First-principles data

When Mn at an interstitial site (Mn_i) in Nb4N3 (I4/mmm, No. 139) is calculated with DFT-r2SCAN (remark: not checked against measurements), the heat of solution of Mn from bulk manganese is 4.44 eV.
We ran PBEsol on r2SCAN geometries on an In dopant on a Ti site (In_Ti) in titanium(III) nitride (TiN) (Fm-3m, No. 225) (chemical potentials bounded by the elemental phases or spontaneous vacancy formation, competing compounds not considered) (remark: not checked against measurements) and found that its heat of solution of bulk indium at the Ti-rich limit is 5.17 eV and its heat of solution of bulk indium at the N-rich limit is 2.63 eV.
When a Ga dopant on a Mo site (Ga_Mo) in molybdenum hemicarbide (Mo2C) (Pbcn, No. 60) is calculated with optB86b-vdW on r2SCAN geometries (remark: not checked against measurements), the solution energy of Ga relative to bulk Ga and bulk Mo is 1.82 eV.
We ran RPBE on r2SCAN geometries on Fe at an interstitial site (Fe_i) in zirconium(IV) carbide (ZrC) (Fm-3m, No. 225) (remark: not checked against measurements) and found that its heat of solution of Fe from bulk iron is 5.28 eV.
When the V_Mo–O complex in moly disilicide (MoSi2) (I4/mmm, No. 139) (relative to the defect-free crystal, O adjacent to 3 Si, H2O as O source and H2 as by-product, pure Mo as reservoir for the removed Mo) is calculated with PBEsol on rescaled r2SCAN geometries (remark: not checked against measurements; vacancy energies converge slowly with the cell's size in this crystal), the E_sol (no ZPE) is 4.32 eV and the impurity solution energy after r2SCAN zero-point correction is 4.10 eV.
We ran RPBE on r2SCAN geometries on a Ti dopant on a Si site (Ti_Si) in zirconium disilicide (ZrSi2) (Cmcm, No. 63) (lowest-energy inequivalent site, rich limits bounded by the elemental phases or spontaneous vacancy formation, competing compounds not considered) (remark: not checked against measurements) and found that its heat of solution of bulk titanium at the Zr-rich limit is -0.22 eV and its heat of solution of bulk titanium at the Si-rich limit is 0.61 eV.
When a Fe dopant on a Sc site (Fe_Sc) in ScAl (Pm-3m, No. 221) (chemical potentials bounded by the elemental phases or spontaneous vacancy formation, competing compounds not considered) is calculated with PBEsol on r2SCAN geometries (remark: not checked against measurements; may not be converged with the cell's size), the heat of solution of bulk iron at the Sc-rich limit is 1.37 eV and the heat of solution of bulk iron at the Al-rich limit is 0.44 eV.
We ran r2SCAN on r2SCAN+rVV10 geometries on one Xe atom in H12Si108 model of a-Si:H with 10% H (at the minimum-energy site of one simulation cell, centre 2.34 Å from the closest atom of the guest-free glass, closest contact Xe···H = 2.60 Å) (remark: not checked against measurements; a learned potential made the glass) and found that its solution energy E_sol (gas-phase reference, negative = bound) is 0.80 eV.
When the bound vacancy–sulfur pair in wolfram (W) (Pm-3n, No. 223) (S in V_W at the preferred W site, CN = 8 W, vacancy cost included, S from S2(g)) is calculated with DFT-r2SCAN (remark: not checked against measurements), the E_sol (no ZPE) is 1.55 eV and the dissolution energy including zero-point vibrational energy is 1.58 eV.
When a Re dopant on a Mo site (Re_Mo) in molybdenum monocarbide (MoC) (P-6m2, No. 187) is calculated with DFT-r2SCAN (remark: not checked against measurements), the solution energy of Re relative to bulk Re and bulk Mo is 0.00 eV.
We ran DFT-r2SCAN on Ge on Ru's site in RuSi (Pm-3m) (remark: not checked against measurements; may not be converged with the cell's size) and found that its solution energy of Ge relative to bulk Ge and bulk Ru is 5.36 eV.
We ran optB86b-vdW on r2SCAN geometries on interstitial Cr in IrO2 (P42/mnm) (remark: not checked against measurements) and found that its heat of solution of Cr from bulk chromium is 1.06 eV.
When Ga on Ti's site in TiSi2 (Cmcm) (rich limits set by the pure elements or spontaneous vacancies, ignoring other compounds) is calculated with PBEsol on r2SCAN geometries (remark: not checked against measurements), the heat of solution of bulk gallium at the Ti-rich limit is 4.56 eV and the heat of solution of bulk gallium at the Si-rich limit is 2.54 eV.
We ran RPBE on r2SCAN geometries on Zn on Mo's site in Mo3Si (Pm-3n) (rich limits set by the pure elements or spontaneous vacancies, ignoring other compounds) (remark: not checked against measurements) and found that its heat of solution of bulk zinc at the Mo-rich limit is 1.87 eV and its heat of solution of bulk zinc at the Si-rich limit is 1.46 eV.
When F trapped at a vacancy of P in MoP (P-6m2) (F next to 6 Mo and 1 P, including the vacancy's formation, F taken from HF with release of H2, removed P referred to the pure element) is calculated with RPBE on rescaled r2SCAN geometries (remark: not checked against measurements), the E_sol (no ZPE) is 3.97 eV and the impurity solution energy after r2SCAN zero-point correction is 3.91 eV.
We ran DFT-r2SCAN on a Zr dopant on a Ni site (Zr_Ni) in Ni2Al3 (P-3m1, No. 164) (remark: not checked against measurements) and found that its solution energy of Zr relative to bulk Zr and bulk Ni is 2.78 eV.
When interstitial Cr in V2N (P-31m) is calculated with optB86b-vdW on r2SCAN geometries (remark: not checked against measurements), the heat of solution of Cr from bulk chromium is 4.29 eV.
We ran PBEsol on r2SCAN geometries on interstitial Ge in a-C:H (36 at.% H) (charge state q = 0, lowest-energy site per supercell, averaged over supercells) (remark: not checked against measurements; the glass is a bond-switching model; the glass settled further in some cells) and found that its incorporation energy with respect to bulk Ge is 1.77 eV and its solution energy referenced to the isolated Ge atom is -2.38 eV.
When a Mo dopant on an Au site (Mo_Au) in gold dialuminide (AuAl2) (Fm-3m, No. 225) is calculated with optB86b-vdW on r2SCAN geometries (remark: not checked against measurements), the solution energy of Mo relative to bulk Mo and bulk Au is 2.92 eV.
We ran RPBE on r2SCAN geometries on an excess Zn atom in non-crystalline Mo2C (initially placed in the largest voids and relaxed, averaged over sites) (remark: not checked against measurements; a learned potential made the glass) and found that its incorporation energy with respect to bulk Zn is 1.73 eV.
When a Ge dopant on a C site (Ge_C) in tungsten hemicarbide (W2C) (P-31m, No. 162) (lowest-energy inequivalent site, rich limits bounded by the elemental phases or spontaneous vacancy formation, competing compounds not considered) is calculated with optB86b-vdW on r2SCAN geometries (remark: not checked against measurements), the heat of solution of bulk germanium at the W-rich limit is 4.49 eV and the heat of solution of bulk germanium at the C-rich limit is 4.65 eV.
We ran PBEsol on r2SCAN geometries on a W dopant on a Ni site (W_Ni) in dinickel silicide (Ni2Si) (Pnma, No. 62) (lowest-energy inequivalent site, rich limits bounded by the elemental phases or spontaneous vacancy formation, competing compounds not considered) (remark: not checked against measurements) and found that its heat of solution of bulk tungsten at the Ni-rich limit is 1.61 eV and its heat of solution of bulk tungsten at the Si-rich limit is 0.68 eV.
We ran HSE06 on r2SCAN geometries on an excess Ni atom in non-crystalline Y2O3 (q = +2, midgap Fermi level, mean over the most stable site in each supercell) (remark: not checked against measurements; a learned potential made the glass; the glass settled further in some cells) and found that its solution energy referenced to the isolated Ni atom is -3.14 eV.
When an excess Pd atom in non-crystalline Ta2N (initially placed in the largest voids and relaxed, averaged over sites) is calculated with DFT-r2SCAN (remark: not checked against measurements; a learned potential made the glass; the glass settled further at some sites), the incorporation energy with respect to bulk Pd is -0.34 eV.
We ran PBEsol on r2SCAN geometries on a Fe dopant on a Ti site (Fe_Ti) in titanium monosilicide (TiSi) (Pnma, No. 62) (remark: not checked against measurements) and found that its solution energy of Fe relative to bulk Fe and bulk Ti is 2.21 eV.
When the V_Al–B complex in Ti2AlN (P6_3/mmc, No. 194) (B coordination: 6 Al + 6 Ti, incl. E_f(V_Al) vs. elemental Al, B source: B2H6, H2 released) is calculated with r2SCAN+rVV10 on rescaled r2SCAN geometries (remark: not checked against measurements), the E_sol (no ZPE) is 2.32 eV and the impurity solution energy after r2SCAN zero-point correction is 1.91 eV.
We ran PBEsol on rescaled r2SCAN geometries on interstitial I in IrAl (Pm-3m) (most stable site, I next to 2 Al and 4 Ir, host Al displaced off the lattice sites, I taken from I2 gas) (remark: not checked against measurements; the real crystal is probably full of vacancies, unlike this ideal one; the small cell strains the interstitial, raising its energy) and found that its E_sol (no ZPE) is 13.08 eV and its impurity solution energy after r2SCAN zero-point correction is 13.12 eV.
When C at an interstitial site (C_i) in hafnium metal (Hf) (P6_3/mmc, No. 194) (preferred site, C with 6 Hf nearest neighbors, CH4 as C source and H2 as by-product) is calculated with r2SCAN+rVV10 on rescaled r2SCAN geometries (remark: the same calculation in r2SCAN missed its lab check on heats of solution), the E_sol (no ZPE) is -0.93 eV and the impurity solution energy after r2SCAN zero-point correction is -1.48 eV.